Simulation summary

crystal; space group; case; method; remark; calculated VBM–CBM gap [eV]; observed
Ta2WTi3; Amm2; on the lattice of Ta2WMo3; HSE06; -; 0.00; -
Ti3MoCu2; P-3m1; -; HISS; -; 0.00; -
SrNi2Si2N; I4/mmm, no. 139; +3% uniaxial strain along [100]; HSE06; -; 0.00; -
TaMo4; R-3m, no. 166; -; PBEsol+DMFT; -; 0.00; -
BaCaGa4O8; Imm2, no. 44; at 15 GPa; HSE06; -; 5.24; -
RbBa2O6At; R-3, no. 148; -; HSE06; -; 3.15; -
ordered GaAs0.25Sb0.75; P3m1, no. 156; -; r2SCAN; -; 0.00; GaAs0.25Sb0.75 (alloy, F-43m): band gap 0.68 eV (polycrystal, 300 K, optical)
Mg2Zn2SnWO8; C2/m, no. 12; -; HSE06; doubtful; 0.50; -
TlGeP; P3m1, no. 156; on the lattice of AlGeP; HSE06; -; 0.76; -
BeCdHgS3; Cm, no. 8; -; HISS; -; 2.52; -
Sn5GeAs6; Cm, no. 8; -; optB88-vdW; doubtful: the gap is so narrow that the bands may be crossed or inverted; 0.11; -
ordered Ta0.5Nb1.5Ni; Amm2, no. 38; -; HISS; -; 0.00; -
Ru3Zr2Si; P-3m1; -; HSE06; -; 0.59; -
Ba2SrCl6; P-62m; -; HSE06; -; 5.62; -
Sb2Se2BrCl; Cm, no. 8; -; HSE06+D3(BJ); -; 1.40; -
HfSn3S5Se3; R3m, no. 160; -; mBJ; -; 1.09; -
CaAgSeCl; R-3m; +3% biaxial strain in the (0001) plane, other dimensions held; r²SCAN+D3(BJ); -; 2.05; -
LaScNi2Sn2; P-3m1; at 3 GPa; rev-vdW-DF2; -; 0.00; -
SrCuIn; C2/m, no. 12; -; AM05; -; 0.00; -
chalcopyrite AgInS2; -; -; B3LYP; -; 1.70; band gap 1.9 eV (chalcopyrite, direct, at unspecified low temperature, electroreflectance)
Rb2KPdCl6; I4/m, no. 87; -; HSE06; -; 0.00; -
Hf2PbC MAX phase; -; +1.5% biaxial strain in the (0001) plane; WC; -; 0.00; -
MgYAl4; P-3m1, no. 164; -; HSE06; -; 0.00; -
InGaTe2; P4/mmm; at 6 GPa; HSE06; -; 0.00; -